First-principles data

| formula | space group | system | method | net magnetic moment μ [μ_B/atom] |
|---|---|---|---|---|
| CoO3Sr2 | Immm, No. 71 | - | PBEsol | 0.2 |
| FeNb5 | P4/mmm, No. 123 | -0.8% biaxial strain in the (001) plane | PBEsol | 0.1 |